Computed values

K2CuTaO4 (P4/mmm) was studied in r2SCAN, where its magnetic moment equals 0.00 μB/atom.
Within HSE06, Ca7Ni12MnO32 (Cm) (remark: the magnetic order is undecided) is found to have a magnetic moment of 0.10 μB/atom.
Within HSEsol, Mg₈Zn₈Si₁₆BiAs₃₁ (P1, triclinic) is found to have a magnetic moment of 0.00 μB/atom.
MgPt (P4/mmm, tetragonal) was studied in r2SCAN, where its magnetic moment equals 0.00 μB/atom.